DFT results

## GdO12Sb5 [R-3m, No. 166]
r²SCAN results
ab-plane effective electron mass: 18 mₑ
effective mass of electrons along the crystallographic c axis: 11 mₑ

## B6ClO10Rb3 [R3m, No. 160]
r²SCAN results
ab-plane effective electron mass: 0.52 mₑ
effective mass of electrons along the crystallographic c axis: 0.49 mₑ

## CsPb2BiBr8 [P2/m]
r2SCAN+rVV10 results
[101]-direction electron mass: 0.19 mₑ
b-axis electron effective mass: 4.7 mₑ
[10−1]-direction electron mass: 6.4 mₑ

## Ag2O6TeZr [R-3, No. 148]
r²SCAN results
ab-plane effective electron mass: 0.36 mₑ
effective mass of electrons along the crystallographic c axis: 0.38 mₑ

## FeI12Tb7 [R-3, No. 148]
r2SCAN+rVV10 results
ab-plane effective electron mass: 4.6 mₑ
effective mass of electrons along the crystallographic c axis: 0.89 mₑ

## Cl3I3Ti2 [Amm2, No. 38]
r2SCAN+U+rVV10 results
electron effective mass along a: 2.9 mₑ
effective mass of electrons along the crystallographic c axis: 10 mₑ
b-axis electron effective mass: 21 mₑ

## Cs2(OH)Br [P21/m]
r2SCAN+rVV10 results
effective mass of conduction electrons along a direction inclined 3° to the reciprocal lattice vector a*: 0.36 mₑ
b-axis electron effective mass: 0.40 mₑ
electron effective mass along a direction 3° from [001]: 0.41 mₑ

## AmCs8O6 [R-3, No. 148]
r2SCAN+rVV10 results
ab-plane effective electron mass: 0.79 mₑ
effective mass of electrons along the crystallographic c axis: 0.49 mₑ

## Al17N3O21 [P1, No. 1]
r²SCAN results
electron effective mass along a direction 21° from [001]: 0.39 mₑ
electron effective mass at 35° from the normal to the ac plane: 0.40 mₑ
effective mass of conduction electrons along a direction inclined 29° to the reciprocal lattice vector a*: 0.41 mₑ

## FrS8Sc5 [C2/m, No. 12]
r²SCAN results
b-axis electron effective mass: 0.90 mₑ
effective mass mn* for electrons 2° away from the a axis: 1.1 mₑ
electron mass 2° off the ab-plane normal: 3.0 mₑ

## HgIrO6Sr2 [R-3, No. 148]
r²SCAN results
ab-plane effective electron mass: 1.1 mₑ
effective mass of electrons along the crystallographic c axis: 1.0 mₑ

## C11H15N5S [P-1]
r2SCAN+rVV10 results
effective mass mn* for electrons 10° away from the a axis: 1.2 mₑ
me* (13° from [111]): 8.7 mₑ
me* (6° from [01−1]): 43 mₑ

## AuF6Mg [C2/c, No. 15]
r²SCAN results
electron effective mass along a direction 12° from [001]: 2.3 mₑ
b-axis electron effective mass: 3.8 mₑ
effective mass of conduction electrons along a direction inclined 12° to the reciprocal lattice vector a*: 6.9 mₑ

## Cl7FeSe [P1, No. 1]
r2SCAN+U+rVV10 results
me* (17° from [110]): 8.9 mₑ
effective mass of conduction electrons along a direction inclined 27° to the reciprocal lattice vector a*: 12 mₑ
me* (10° from [1−11]): 17 mₑ

## Na4SSe3 [P3m1, No. 156]
r²SCAN results
ab-plane effective electron mass: 0.53 mₑ
effective mass of electrons along the crystallographic c axis: 0.31 mₑ

## Sr6As3P [P21/c]
r2SCAN+rVV10 results
b-axis electron effective mass: 0.22 mₑ
electron mass transverse to that direction: 0.21 mₑ

## Ba2CaCr2O6 [I4/mmm]
r2SCAN+U results
ab-plane effective electron mass: 0.60 mₑ

## In(HF2)F2 [C2/c]
r2SCAN+rVV10 results
effective mass mn* for electrons 19° away from the a axis: 0.48 mₑ
electron mass 19° off the ab-plane normal: 0.60 mₑ
b-axis electron effective mass: 0.63 mₑ

## Ag3F8Fe [P1, No. 1]
r2SCAN+U results
effective mass of electrons along the crystallographic c axis: 0.78 mₑ
[1−10]-direction electron mass: 7.5 mₑ

## NiO4RbV [R-3, No. 148]
r2SCAN+U results
ab-plane effective electron mass: 4.0 mₑ

## RbCePo2 [P63/mmc]
r2SCAN+rVV10 results
ab-plane effective electron mass: 13 mₑ

## Tl3Y2BiSe6 [C2/m]
r2SCAN+rVV10 results
[10−1]-direction electron mass: 0.15 mₑ
me* (6° from [101]): 0.40 mₑ
b-axis electron effective mass: 0.41 mₑ

## Ba4SeTe3 [Pmmm, No. 47]
r2SCAN+rVV10 results
b-axis electron effective mass: 0.40 mₑ
electron effective mass along a: 0.40 mₑ
effective mass of electrons along the crystallographic c axis: 0.41 mₑ

## GeNaO4Rh [Imma, No. 74]
r²SCAN results
effective mass of electrons along the crystallographic c axis: 0.67 mₑ
electron effective mass along a: 0.97 mₑ
b-axis electron effective mass: 1.1 mₑ

## C8H5CuN7O2 [P-1, No. 2]
r2SCAN+rVV10 results
effective mass mn* for electrons 13° away from the a axis: 40 mₑ

## O4PuY [P4/mmm, No. 123]
r²SCAN results
ab-plane effective electron mass: 1.6 mₑ
effective mass of electrons along the crystallographic c axis: 2.5 mₑ

## Ba2TeF2 [I4/mmm]
r2SCAN+rVV10 results
ab-plane effective electron mass: 0.84 mₑ
effective mass of electrons along the crystallographic c axis: 0.61 mₑ

## O10P2Sn5 [P-1, No. 2]
r²SCAN results
me* (3° from [110]): 0.51 mₑ
me* (3° from [1−10]): 0.80 mₑ

## C5H9GdN2O8 [C2221, No. 20]
r2SCAN+rVV10 results
electron effective mass along a: 12 mₑ
effective mass of electrons along the crystallographic c axis: 17 mₑ

## CeHgLi2Se4 [P2/m, No. 10]
r²SCAN results
b-axis electron effective mass: 14 mₑ

## BaHfS4Sr [I4mm, No. 107]
r2SCAN+rVV10 results
ab-plane effective electron mass: 0.19 mₑ

## C7H8ClNO6 [P-1, No. 2]
r2SCAN+rVV10 results
effective mass mn* for electrons 3° away from the a axis: 0.94 mₑ
me* at 5° from b: 4.9 mₑ
electron mass 2° off the ab-plane normal: 43 mₑ